[r2SCAN] SnCuLa₃S₇ (P6₃, #173): maximum Pockels coefficient r_max = 1.24 pm/V, largest product of the cubed refractive index and the Pockels coefficient = 21.0 pm/V, maximum electro-optic figure of merit n³r/ε (ε along the field) = 1.09 pm/V
[r2SCAN] RuRhF₆ (R3̄, #148): root mean square atomic displacement (Rh, ∥ c, 298 K) = 0.070 Å, root mean square atomic displacement (Rh, ⊥ c, 298 K) = 0.075 Å, root mean square atomic displacement (Ru, ∥ c, 298 K) = 0.071 Å, root mean square atomic displacement (Ru, ⊥ c, 298 K) = 0.074 Å, root mean square atomic displacement (F, ∥ c, 298 K) = 0.107 Å, root mean square atomic displacement (F, ⊥ c, 298 K) = 0.099 Å